formula	symmetry	functional	remark	E$_{form}$ [eV per atom]
rhombohedral Pb$_2$Hg$_2$Se$_3$Te	R3m	PBEsol	-	-0.18
tetragonal MoZn$_2$Ga	P4/mmm	HSE06	-	-0.02
orthorhombic Hf$_3$Cu$_2$Ag	Cmm2	optB88-vdW	doubtful: it includes the strain energy of another functional's geometry	-0.14
tetragonal Hf$_3$ZrCN$_3$	I4mm	r2SCAN	-	-1.76
tetragonal Rb$_2$HfCl$_4$Br$_2$	I4/m	TM	-	-2.05
monoclinic NbVSe$_5$	C2	PBEsol	-	-0.49
tetragonal Cs$_2$ZnGeTe$_4$	I$\bar{4}$2m	r²SCAN+SOC	-	-0.74
trigonal Hf$_2$Sn$_3$S$_4$Se$_6$	P3m1	rev-vdW-DF2	-	-0.83